Simulation summary

[GGA-PBEsol] GaAlP2 in Cm: directional harmonic mean hole mass ⟨1/m_h*⟩⁻¹ = 0.345 m₀
[LDA] MgCl2 in Ibam (remark: doubtful): directional harmonic mean hole mass ⟨1/m_h*⟩⁻¹ = 1.165 m₀
[GGA-PBE] CsSnClI2 in Pmmm: directional harmonic mean hole mass ⟨1/m_h*⟩⁻¹ = 0.397 m₀, VRH shear modulus G = 5.64 GPa, isotropic Young's modulus in the Voigt–Reuss–Hill (VRH) scheme = 15.07 GPa, Poisson's ratio (Voigt–Reuss–Hill average) = 0.337, isotropic aggregate V_P = 2.371 km/s
[GGA-PBE] In3AlO6 in R3, +2.4% biaxial strain in the (0001) plane, other dimensions held (remark: doubtful): directional harmonic mean hole mass ⟨1/m_h*⟩⁻¹ = 1.867 m₀, energy difference ΔE with respect to the unstrained lattice = 16.88 meV/atom